DFT results

CoSnF4 (C2); r2SCAN+U; theoretical least direct gap: 3.60 eV; theoretical band gap with spin-orbit coupling: 3.49 eV